## hexagonal LaAuGe in P6_3mc
r2SCAN results
phonon cut-off frequency ν_max: 212 cm^-1
average phonon frequency ⟨ω⟩: 108 cm^-1
Debye temperature from the first moment of the phonon density of states: 207 K
largest frequency gap in the phonon band structure: 35 cm^-1
zero-point energy: 20.1 meV per atom
constant-volume specific heat capacity at 298 K: 0.178 J g⁻¹ K⁻¹